CoSi₂ (cobalt disilicide) [Fm3̄m], cleavage along a (111) plane doped with Mn at Co sites, CaF2-type structure, Mn areal density 2.05 nm⁻² or 1 per 4 in-plane primitive cells, neutral supercell, cut between layers spaced 1.53 Å, Si outermost on both faces; PBEsol on rescaled r2SCAN geometries (remark: not checked against measurements); change in unrelaxed cleavage energy per Mn atom with respect to the pristine crystal -0.23 eV; ideal cleavage strength (rigid separation, estimated at the opening where the r2SCAN stress peaks) 28.9 GPa; relative shift of the maximum traction from the pure-crystal value, estimated at the opening of maximum traction in r2SCAN -1.0 %